Computed values

surface obtained by adding 8.4 O atoms per nm² to the bare (100) face of TiN, recoil ejection of TiO4 from the surface, one trajectory at a recoil energy of 29.64 eV, collective outward-normal kick to TiO₄ including bridging ligands, 1 Ti-N and 4 O-Ti surface bonds, Ti 0.25 Å below the highest atom, 0.71 nm² cell, 0 K by r2SCAN molecular dynamics → normal component of the TiO₄ kinetic energy after 7.59 fs 23.86 eV, normal component of the TiO₄ kinetic energy after 16.56 fs 16.26 eV, normal component of the TiO₄ kinetic energy after 26.88 fs 10.78 eV, normal component of the TiO₄ kinetic energy after 39.61 fs 6.30 eV, normal component of the TiO₄ kinetic energy after 58.99 fs 3.20 eV, normal component of the TiO₄ kinetic energy after 81.07 fs 1.84 eV